{"formula": "regular Al-O bonding site near the all-amorphous interface of Al2O3 on InGa3Zn2O8", "case": "0.1 Å into the amorphous InGa3Zn2O8 from interface 1, total charge 0, reaction: among the atoms of Al-O + H2, a step that breaks In-O and H-H and forms In-H, Zn-O and O-H", "xc": "r2SCAN+rVV10", "remark": "one path at one site in one model; not checked against measurements", "energy of the initial state relative to the neutral site alone and H2 in the gas [eV]": 1.15, "energy of the final state relative to the neutral site alone and H2 in the gas [eV]": 2.07}
{"formula": "clean TiC(100)", "case": "recoil ejection of C from the surface, kick along the outward normal to the C atom, which has 5 C-Ti bonds to the surface and is outermost, 0.75 nm² cell at 0 K", "xc": "r2SCAN", "remark": "not checked against measurements", "frozen-atom removal energy (to take neutral C far away with every atom frozen) [eV]": 9.01}
{"formula": "amorphous Ga2O3", "case": "Ga atom (neighbours O at 1.79, 1.81, 1.81 and 1.97 Å; nearest metal Ga at 2.84 Å; 2.7 Å from the defect) at interstitial H (charge 0; as unbonded H; nearest metals Ga at 2.4 Å, Ga at 2.7 Å, Ga at 2.8 Å, Ga at 2.9 Å and Ga at 3.0 Å)", "xc": "HSE06 on r2SCAN geometries", "remark": "a learned potential made the glass; this form is never the stable one in HSE06", "net s spin on the atom (in its PAW sphere) [electrons]": -0.001, "net p spin on the atom (in its PAW sphere) [electrons]": -0.002, "net d spin on the atom (in its PAW sphere) [electrons]": 0.000}
{"formula": "amorphous HfO2 with 6.7 OH per 100 Å² of surface", "case": "reaction O-H* + Ru(EtCp)(dmpd) → O-Ru(EtCp)* + Hdmpd (Ru(EtCp)(dmpd) = (2,4-dimethylpentadienyl)(ethylcyclopentadienyl)ruthenium), 1.19 nm² cell, gas at 10 Pa", "xc": "transition-state theory on rev-vdW-DF2//r2SCAN+rVV10", "remark": "this method missed its lab check on sticking probabilities; one patch of a glass that a learned potential made", "Arrhenius activation energy of the reaction from the adsorbed state (250 °C) [eV]": 1.25, "log10 of the rate constant of the reaction from the adsorbed state in s⁻¹ (250 °C)": -0.1, "log10 of the reverse rate constant in s⁻¹ (250 °C)": 7.1, "log10 of the reaction probability per collision (250 °C)": -8.3}
{"formula": "CHNH* dissociation to HCN* + H* at the (111) surface of molybdenum", "xc": "optB88-vdW//rev-vdW-DF2", "remark": "not checked against measurements", "reaction energy (each species adsorbed separately) [eV]": -0.68}
{"formula": "gas-phase reaction Rh(Me-amd)(CO) + NH3 → RhH(Me-amd)(NH2)(CO)", "case": "Me-amd: N,N'-dimethylacetamidinate", "xc": "ωB97M-V//ωB97X-D3(BJ)", "remark": "this method missed its lab check on transition metals' reaction enthalpies; a species has a lower, rearranged form", "reaction enthalpy at 298 K [kJ/mol]": -24.9, "Gibbs energy of reaction at 100 °C and 1 bar [kJ/mol]": 31.2, "Gibbs energy of reaction at 200 °C and 1 bar [kJ/mol]": 46.4, "Gibbs energy of reaction at 300 °C and 1 bar [kJ/mol]": 61.5, "Gibbs energy of reaction at 400 °C and 1 bar [kJ/mol]": 76.3}
{"formula": "BH2Cl* dissociation to BHCl* + H* at the (0001) surface of cobalt", "xc": "r2SCAN+rVV10//rev-vdW-DF2", "remark": "not checked against measurements", "reaction energy (each species adsorbed separately) [eV]": 0.09}
{"formula": "Mn_2 on graphene", "case": "unreacted with the surface", "xc": "PBEsol", "remark": "the same calculation in r2SCAN+rVV10 missed its lab check", "energy of the heaped or upright form less the flat-lying form [eV]": -0.70}
{"formula": "the aqueous cleavage of the Si-N bond of Si(NH2)3-N(SiH3)2 (a cluster model of silicon nitride) by NH3", "case": "3 further explicit waters, etchant at 1 mol/L, an alternative to the lowest path found, associative path", "xc": "r2SCAN-D4/SMD//B3LYP-D4", "remark": "this method missed its lab check; ωB97M-V's Si-N barriers are far below those from measured etch rates", "Gibbs energy barrier at 25 °C (largest rise from the reactants or any minimum reached first) [kJ/mol]": 121.5}
{"formula": "decomposition of gaseous GaH3(NH3)⁻ (loosely associated fragments) into neutral GaH2(NH3) and the H⁻ anion", "xc": "ωB97M-V//ωB97X-D3(BJ)", "remark": "not checked against measurements; the ion is at best metastable; a dipole-bound anion wouldn't show in this basis", "dissociation energy at 0 K [eV]": 2.45}
{"formula": "isolated system of one neutral magnesium atom and one neutral gold atom", "case": "lowest electronic state found, spin-unrestricted", "xc": "scalar-relativistic LDA", "remark": "unlike r2SCAN's", "net number of unpaired spins (0.45 Å apart)": 1, "net number of unpaired spins (1.1 Å apart)": 1}
{"formula": "reaction Ti(cyclo[CCHCHCHCH])Cl3* → TiCl3* + cyclo[CCHCHCHCH]* on Si-terminated TiSi(210) (axes b < c < a)", "xc": "harmonic transition-state theory on optB88-vdW//rev-vdW-DF2", "remark": "the same calculation in rev-vdW-DF2 missed its lab check on barriers; a bond is so stretched that an adsorbate may be little more than its pieces", "log10 of the forward rate constant in s⁻¹ (200 °C)": 11.3, "log10 of the forward rate constant in s⁻¹ (300 °C)": 11.6, "log10 of the forward rate constant in s⁻¹ (400 °C)": 11.8}
{"formula": "a-In-Ga-O (cation ratio In:Ga = 1:2)", "case": "O atom (bonded to 2 In and 1 Ga; 2.87 Å from the defect) at interstitial H (charge -1; as H on metal; nearest metals In at 1.8 Å, Ga at 1.9 Å, Ga at 3.2 Å, In at 3.3 Å and Ga at 3.7 Å)", "xc": "HSE06 on r2SCAN geometries", "remark": "such values missed their lab check; a learned potential made the glass; usually not the lowest form at this charge", "quadrupole coupling C_Q of ¹⁷O [MHz]": 5.45}
{"formula": "gas-phase ion-pair formation e⁻ + BCl3(NMe3) → BCl3⁻ + NMe3⁺ + e⁻", "xc": "ωB97M-V//ωB97X-D3(BJ)", "remark": "not checked against measurements", "thermochemical threshold energy at 0 K [eV]": 8.65}
{"formula": "amorphous SiO2 with 4.1 OH per 100 Å² of surface", "case": "tris(dimethylamino)silane adsorbed on a full inhibitor layer of (dimethylamino)trimethylsilane (bound by SiMe3(NMe2) + H* → SiC3H9* + C2H7N; 2.8 per nm²), less one molecule per cell,, 1.45 nm² cell", "xc": "transition-state theory on rev-vdW-DF2//r2SCAN+rVV10", "remark": "not checked against measurements; one patch of a glass that a learned potential made; the slab has a lower form; with estimated vibrations", "log10 of the rate constant of molecular desorption in s⁻¹ (150 °C)": 12.1}
{"formula": "AlN(0001), with NH2 on three in four of the top Al atoms and NH3 on the rest", "case": "(1-ethyl-1,4-cyclohexadiene)(ethylbenzene)ruthenium adsorbed, 1.00 nm² cell", "xc": "rev-vdW-DF2//r2SCAN+rVV10", "remark": "not checked against measurements; crowded by its periodic images; the polar slab has an unscreened field", "molecular adsorption energy (negative if bound) [eV]": -0.81}
{"formula": "removal of one chlorine atom from an isolated GaCl3(OH2) molecule to leave GaCl2(OH2)", "xc": "CCSD(T)//ωB97X-D3(BJ)", "remark": "not checked against measurements", "bond dissociation energy at 0 K [eV]": 4.38}
{"formula": "shorted MIM capacitor with a wurtzite Al0.67Sc0.33N(0001) dielectric and Pt(111) electrodes", "case": "8 cation planes thick, ordered alloy with zigzag chains of the rarer cation, fcc Pt strained to fit the film, single domain, with 1 N added for each outermost cation at its top interface, polarized away from the top interface, planes counted from the interface that the polarization points away from", "xc": "r2SCAN+rVV10", "remark": "not checked against measurements; an interface reacted", "mean cation Bader charge in cation plane 7 [e]": 2.23, "mean cation Bader charge in cation plane 8 [e]": 2.19}
{"formula": "Ru(0001) with a terrace F density of 4.0 per nm²", "case": "etch step *RuF3 + *F → RuF4(g) (the Ru is an adatom, and takes F from the terrace), 1.01 nm² cell", "xc": "r2SCAN+rVV10", "remark": "a structure isn't fully relaxed", "Bader charge of the reacting F atom at the transition state [e]": -0.63}
{"formula": "zeta-niobia", "case": "P_Nb center", "xc": "DD-RSH-CAM", "remark": "the carriers may be the host's own; a charge may not be stable", "transition level above valence band (+4/+2) [eV]": 2.03, "transition level below conduction band (+4/+2) [eV]": 2.94}
{"formula": "substitutional Sb on the P site in freestanding single-layer black phosphorus", "xc": "HSE06", "most stable charge with Fermi level in mid gap [e]": 0.00, "only stable charge [e]": 0.00}
{"formula": "adsorbed HfI4 on the hydroxylated (-111) surface of monoclinic ZrO2, with 4.5 bridging OH groups per nm²", "case": "coverage 0.75 per nm², intact", "xc": "HSE06-D3//r2SCAN+rVV10", "remark": "not checked against measurements; a bond of the surface opens", "adsorption energy (negative if bound) [eV]": -4.14}
{"formula": "bare monoclinic WO3(001)", "case": "ordered monolayer of the amine C10H6F17N (R-NH2 → RNH2*, R = 1H,1H,2H,2H-perfluorodecyl), 3.69 molecules per nm², 2 per cell", "xc": "rev-vdW-DF2", "remark": "this kind of calculation missed its lab check; such changes were mostly too negative", "change in work function on coating (the step in the vacuum level, with no band bending) [eV]": -0.62}
{"formula": "tin-doped ZrO2 in the polar Pca2_1 phase, Sn on 12.5% of cation sites", "case": "stress-free, one quasi-random Zr28Sn4O64 cell, uniform polarization reversal with the polar and spacer layers swapping roles", "xc": "HSE06 on r2SCAN+rVV10 geometries", "remark": "another path to the same state is lower", "calculated band gap (at the transition state) [eV]": 5.73}